Computed values

## layered hexagonal (held flat) ZnO with Mg on 50% of the cation sites, clamped to the wurtzite phase's (0001) plane at +1% biaxial strain, one quasi-random Zn24Mg24O48 cell
HSE06 on r²SCAN+rVV10 geometries results
remark: not checked against measurements
film energy relative to the wurtzite-type film: 151.6 meV per formula unit

## layered hexagonal (held flat) AlN with Gd on 33.3% of the cation sites, clamped to the wurtzite phase's (0001) plane at -1% biaxial strain, one quasi-random Al32Gd16N48 cell
r²SCAN results
remark: not checked against measurements
film energy relative to the wurtzite-type film: 416.3 meV per formula unit

## AlN in the flat-layer P6_3/mmc-type hexagonal structure (planarity imposed), 8.33% of cation sites occupied by B, epitaxially strained to the (0001) plane of the wurtzite phase at -1% biaxial strain, single Al₄₄B₄N₄₈ SQS
DFT-LDA results
remark: not checked against measurements
film energy relative to the wurtzite-type film: 451.2 meV per formula unit

## Al₀.₆₇Sc₀.₃₃N in the flat-layer P6_3/mmc-type hexagonal structure (planarity imposed), 8.33% of cation sites occupied by Ga, epitaxially strained to the (0001) plane of the wurtzite phase at -3% biaxial strain, single Al₂₈Sc₁₆Ga₄N₄₈ SQS
DFT-LDA results
remark: not checked against measurements
film energy relative to the wurtzite-type film: 434.1 meV per formula unit

## GaN in the flat-layer P6_3/mmc-type hexagonal structure (planarity imposed), 8.33% of cation sites occupied by Sc, epitaxially strained to the (0001) plane of the wurtzite phase at +1% biaxial strain, single Ga₄₄Sc₄N₄₈ SQS
r²SCAN results
remark: not checked against measurements
film energy relative to the wurtzite-type film: 460.5 meV per formula unit

## GaN in the layered hexagonal phase, with the layers constrained to be flat, in-plane cell vectors of the wurtzite phase's (0001) plane scaled by -2% biaxial strain
HSE06 on r²SCAN+rVV10 geometries results
remark: not checked against measurements
film energy relative to the wurtzite-type film: 693.9 meV per formula unit

## Mg-Ta co-doped h-BN-like AlN (16.7% Mg, 8.33% Ta of cation sites), constrained to be planar, epitaxially strained to the (0001) plane of the wurtzite phase at 0% biaxial strain, single Al₃₆Mg₈Ta₄N₄₈ SQS
r²SCAN+rVV10 results
remark: not checked against measurements
film energy relative to the wurtzite-type film: 317.0 meV per formula unit

## AlN in the flat-layer P6_3/mmc-type hexagonal structure (planarity imposed), 16.7% of cation sites occupied by Gd, epitaxially strained to the (0001) plane of the wurtzite phase at +2% biaxial strain, single Al₄₀Gd₈N₄₈ SQS
HSE06 on r²SCAN+rVV10 geometries results
remark: not checked against measurements
film energy relative to the wurtzite-type film: 308.9 meV per formula unit

## layered hexagonal (held flat) Al0.67Sc0.33N with B on 16.7% of the cation sites, clamped to the wurtzite phase's (0001) plane at -1% biaxial strain, one quasi-random Al24Sc16B8N48 cell
r²SCAN+rVV10 results
remark: not checked against measurements
film energy relative to the wurtzite-type film: 233.8 meV per formula unit

## GaN in the flat-layer P6_3/mmc-type hexagonal structure (planarity imposed), 4.17% of cation sites occupied by B, epitaxially strained to the (0001) plane of the wurtzite phase at -3% biaxial strain, single Ga₄₆B₂N₄₈ SQS
HSE06 on r²SCAN+rVV10 geometries results
remark: not checked against measurements
film energy relative to the wurtzite-type film: 615.7 meV per formula unit

## GaN in the flat-layer P6_3/mmc-type hexagonal structure (planarity imposed), 16.7% of cation sites occupied by B, epitaxially strained to the (0001) plane of the wurtzite phase at +3% biaxial strain, single Ga₄₀B₈N₄₈ SQS
r²SCAN results
remark: not checked against measurements
film energy relative to the wurtzite-type film: 356.2 meV per formula unit

## GaN in the flat-layer P6_3/mmc-type hexagonal structure (planarity imposed), 8.33% of cation sites occupied by Lu, epitaxially strained to the (0001) plane of the wurtzite phase at +2% biaxial strain, single Ga₄₄Lu₄N₄₈ SQS
r²SCAN results
remark: not checked against measurements
film energy relative to the wurtzite-type film: 419.6 meV per formula unit

## layered hexagonal (held flat) AlN with Lu on 33.3% of the cation sites, clamped to the wurtzite phase's (0001) plane at 0% biaxial strain, one quasi-random Al32Lu16N48 cell
DFT-LDA results
remark: not checked against measurements
film energy relative to the wurtzite-type film: 283.3 meV per formula unit

## Al₀.₆₇Sc₀.₃₃N in the flat-layer P6_3/mmc-type hexagonal structure (planarity imposed), 8.33% of cation sites occupied by La, epitaxially strained to the (0001) plane of the wurtzite phase at +1% biaxial strain, single Al₂₈Sc₁₆La₄N₄₈ SQS
r²SCAN+rVV10 results
remark: not checked against measurements
film energy relative to the wurtzite-type film: 246.6 meV per formula unit

## AlN in the flat-layer P6_3/mmc-type hexagonal structure (planarity imposed), 16.7% of cation sites occupied by B, epitaxially strained to the (0001) plane of the wurtzite phase at +1% biaxial strain, single Al₄₀B₈N₄₈ SQS
HSE06 on r²SCAN+rVV10 geometries results
remark: not checked against measurements
film energy relative to the wurtzite-type film: 324.6 meV per formula unit

## AlN in the flat-layer P6_3/mmc-type hexagonal structure (planarity imposed), 4.17% of cation sites occupied by B, epitaxially strained to the (0001) plane of the wurtzite phase at -2% biaxial strain, single Al₄₆B₂N₄₈ SQS
r²SCAN+rVV10 results
remark: not checked against measurements
film energy relative to the wurtzite-type film: 576.2 meV per formula unit

## ZnO in the flat-layer P6_3/mmc-type hexagonal structure (planarity imposed), 16.7% of cation sites occupied by Mg, epitaxially strained to the (0001) plane of the wurtzite phase at -1% biaxial strain, single Zn₄₀Mg₈O₄₈ SQS
r²SCAN+rVV10 results
remark: not checked against measurements
film energy relative to the wurtzite-type film: 280.1 meV per formula unit

## Al₀.₇₅Sc₀.₂₅N in the flat-layer P6_3/mmc-type hexagonal structure (planarity imposed), 8.33% of cation sites occupied by La, epitaxially strained to the (0001) plane of the wurtzite phase at +2% biaxial strain, single Al₃₂Sc₁₂La₄N₄₈ SQS
r²SCAN+rVV10 results
remark: not checked against measurements
film energy relative to the wurtzite-type film: 226.4 meV per formula unit

## layered hexagonal (held flat) GaN with Sc on 41.7% of the cation sites, clamped to the wurtzite phase's (0001) plane at -1% biaxial strain, one quasi-random Ga28Sc20N48 cell
HSE06 on r²SCAN+rVV10 geometries results
remark: not checked against measurements
film energy relative to the wurtzite-type film: 329.0 meV per formula unit

## Al₀.₇₅Sc₀.₂₅N in the flat-layer P6_3/mmc-type hexagonal structure (planarity imposed), 16.7% of cation sites occupied by Y, epitaxially strained to the (0001) plane of the wurtzite phase at -3% biaxial strain, single Al₂₈Sc₁₂Y₈N₄₈ SQS
r²SCAN+rVV10 results
remark: not checked against measurements
film energy relative to the wurtzite-type film: 422.0 meV per formula unit

## GaN in the flat-layer P6_3/mmc-type hexagonal structure (planarity imposed), 16.7% of cation sites occupied by Lu, epitaxially strained to the (0001) plane of the wurtzite phase at 0% biaxial strain, single Ga₄₀Lu₈N₄₈ SQS
GGA-PBEsol results
remark: not checked against measurements
film energy relative to the wurtzite-type film: 431.2 meV per formula unit

## Zn-Si co-doped h-BN-like AlN (8.33% Zn, 8.33% Si of cation sites), constrained to be planar, epitaxially strained to the (0001) plane of the wurtzite phase at +2% biaxial strain, single Al₄₀Zn₄Si₄N₄₈ SQS
r²SCAN+rVV10 results
remark: not checked against measurements
film energy relative to the wurtzite-type film: 314.7 meV per formula unit

## AlN in the layered hexagonal phase, with the layers constrained to be flat, in-plane cell vectors of the wurtzite phase's (0001) plane scaled by 0% biaxial strain
GGA-PBEsol results
remark: not checked against measurements
film energy relative to the wurtzite-type film: 397.0 meV per formula unit

## GaN in the flat-layer P6_3/mmc-type hexagonal structure (planarity imposed), 8.33% of cation sites occupied by La, epitaxially strained to the (0001) plane of the wurtzite phase at -3% biaxial strain, single Ga₄₄La₄N₄₈ SQS
DFT-LDA results
remark: not checked against measurements
film energy relative to the wurtzite-type film: 559.6 meV per formula unit

## ZnO in the flat-layer P6_3/mmc-type hexagonal structure (planarity imposed), 66.7% of cation sites occupied by Mg, epitaxially strained to the (0001) plane of the wurtzite phase at 0% biaxial strain, single Mg₃₂Zn₁₆O₄₈ SQS
GGA-PBEsol results
remark: not checked against measurements
film energy relative to the wurtzite-type film: 136.1 meV per formula unit

## AlN in the flat-layer P6_3/mmc-type hexagonal structure (planarity imposed), 27.1% of cation sites occupied by Sc, epitaxially strained to the (0001) plane of the wurtzite phase at +1% biaxial strain, single Al₃₅Sc₁₃N₄₈ SQS
DFT-LDA results
remark: not checked against measurements
film energy relative to the wurtzite-type film: 160.3 meV per formula unit

## AlN in the flat-layer P6_3/mmc-type hexagonal structure (planarity imposed), 8.33% of cation sites occupied by Gd, epitaxially strained to the (0001) plane of the wurtzite phase at -3% biaxial strain, single Al₄₄Gd₄N₄₈ SQS
r²SCAN results
remark: not checked against measurements
film energy relative to the wurtzite-type film: 632.0 meV per formula unit

## layered hexagonal (held flat) ZnO, clamped to the wurtzite phase's (0001) plane at +1% biaxial strain
HSE06 on r²SCAN+rVV10 geometries results
remark: not checked against measurements
film energy relative to the wurtzite-type film: 235.6 meV per formula unit

## GaN in the flat-layer P6_3/mmc-type hexagonal structure (planarity imposed), 16.7% of cation sites occupied by La, epitaxially strained to the (0001) plane of the wurtzite phase at -1% biaxial strain, single Ga₄₀La₈N₄₈ SQS
GGA-PBEsol results
remark: not checked against measurements
film energy relative to the wurtzite-type film: 442.9 meV per formula unit

## AlN in the flat-layer P6_3/mmc-type hexagonal structure (planarity imposed), 33.3% of cation sites occupied by In, epitaxially strained to the (0001) plane of the wurtzite phase at -2% biaxial strain, single Al₃₂In₁₆N₄₈ SQS
GGA-PBEsol results
remark: not checked against measurements
film energy relative to the wurtzite-type film: 624.0 meV per formula unit

## layered hexagonal (held flat) GaN with Sc on 50% of the cation sites, clamped to the wurtzite phase's (0001) plane at +3% biaxial strain, one quasi-random Ga24Sc24N48 cell
r²SCAN+rVV10 results
remark: not checked against measurements
film energy relative to the wurtzite-type film: 60.6 meV per formula unit

## Al₀.₆₇Sc₀.₃₃N in the flat-layer P6_3/mmc-type hexagonal structure (planarity imposed), 16.7% of cation sites occupied by Ga, epitaxially strained to the (0001) plane of the wurtzite phase at -2% biaxial strain, single Al₂₄Sc₁₆Ga₈N₄₈ SQS
HSE06 on r²SCAN+rVV10 geometries results
remark: not checked against measurements
film energy relative to the wurtzite-type film: 410.1 meV per formula unit